DFT results

r2SCAN meta-GGA gives the (201) surface of MnFeGa in Pnma a workfunction of 4.10 eV.
r2SCAN meta-GGA gives Ag3SiS4 in I-42m a magnetic moment of 0.00 μB per atom.
r2SCAN+rVV10 predicts that GdSbTe3 in Pnma has a shear modulus of 18 GPa and a Young's modulus of elasticity of 45 GPa.
HSE06 hybrid DFT gives HgCuAgSiS4 in I-4 a calculated direct band gap of 2.04 eV.
r2SCAN+U gives MnWO4 in P2/c an E_f of -2.25 eV/atom. Experiment gives MnWO4 (P2/c) a formation enthalpy of -1306 kJ/mol, or -2.2557 eV/atom (298 K).
r2SCAN meta-GGA predicts that a Sn4PtCo(112) slab in P4/mmm (spin polarisation off) has a surface energy γ of 0.85 J/m^2.
r2SCAN meta-GGA gives the (010) surface of Ca2ScSbO6 in P21/c a surface energy γ of 1.52 J/m^2.
rev-vdW-DF2 predicts that tetradymite-type Sb2Te2Se has a magnetic moment of 0.00 μB per atom.